Si: the Si(001) surface with 2 Sn and 2 H added, structure a56aaf was studied in our DFT code (PBEsol), where its net change in energy since the start equals -3.00 eV. Within VASP (PBEsol with hybrid band edges), boron-doped diamond (C) with [B] = 10^19.65 cm⁻³ grown at 1700 °C (remark: an upper limit) is found to have a base-10 logarithm of the compensating charge per cubic centimeter of 12. orthorhombic Li4ZnS3 in Imm2, orthorhombic was studied in r²SCAN, where its density equals 2.32 g/cm^3, its decomposition energy (negative if stable) equals 22 meV per atom and its cohesive energy (E_coh) equals 3.44 eV/atom. the Ca center in 1e18 cm⁻³ doped Ga16In20N36 of thickness 700 nm was studied in VASP (PBE+U), where its energy level above the valence-band maximum (VBM) equals 0.4833 eV, its log₁₀ τ_SRH equals -9.20 s, its open-circuit photovoltage equals 1.05 V and its log₁₀ of the current density under dark conditions equals -17.4 A/cm². trigonal Na2BaMgV2O8 in P-3m1, trigonal was studied in PBE0, where its magnetization M equals 0.00 μ_B/atom. Within r²SCAN, orthorhombic Ca2Ru2Al in Immm, orthorhombic is found to have a density of 4.93 g/cm^3, a decomposition energy (negative if stable) of 89 meV per atom, a cohesive energy (E_coh) of 4.27 eV/atom and a density of states at the Fermi level of 0.44 per eV per atom. Interstitial hydrogen in orthorhombic cesium bromodiiodide (CsI2Br) in Pnma, orthorhombic was studied in the study of a defect (r2SCAN+rVV10, against HSE06's band edges), where its defect formation enthalpy at mid-gap EF under the growth conditions most favourable to the defect equals 1.35 eV. Within HSE06, rhombohedral caesium tantalate (CsTaO3) in R-3, rhombohedral is found to have a theoretical direct gap Eg^dir of 5.78 eV.